DFT results

Compound & Space group & Method & Calculated band gap [eV] \\
\hline
Bi$_2$Si$_3$O$_9$ & P6$_3$/m & r²SCAN+D3(BJ) & 4.19 \\